DFT results

Compound  Case  Functional  Remark  Result
GaN(10-10) with one OH on each top Ga and one H on each top N, after 2.0 OH per nm² are replaced by Cl  reaction OH(surface) + HCl(g) → Cl(surface) + H2O(g), 0.99 nm² cell  rev-vdW-DF2//r²SCAN+rVV10  not checked against measurements  mean reaction energy (from zero up to this coverage) -0.52 eV; mean reaction energy (from 1.0 per nm² up to this coverage) -0.50 eV
Si(110) with one H on every top Si atom after H→I exchange of 2.4 per nm²  reaction H(surface) + HI(g) → I(surface) + H2(g), 1.25 nm² cell  RPBE//r²SCAN+rVV10  r2SCAN+rVV10 missed its lab check on metals  mean reaction energy (from zero up to this coverage) -0.50 eV; mean reaction energy (from 0.8 per nm² up to this coverage) -0.50 eV
4H polytype SiC(11-20), adsorbed Cl coverage 18.6 nm⁻² on the initially clean surface  reaction 1/2 Cl2(g) → Cl(surface), 1.07 nm² cell  RPBE//r²SCAN+rVV10  r2SCAN+rVV10 missed its lab check on metals; a rebuilt layer, which a real surface needn't reach  mean reaction energy (from zero up to this coverage) -1.09 eV; mean reaction energy (from 14.9 per nm² up to this coverage) 0.23 eV
initially clean hexagonal La2O3(0001) slab in which 0.8 O nm⁻² have each been replaced by 2 Br  reaction O(surface) + Br2(g) → 2 Br(surface) + 1/2 O2(g), 1.20 nm² cell  RPBE//r²SCAN+rVV10  not checked against measurements  mean reaction energy (from zero up to this coverage) -0.41 eV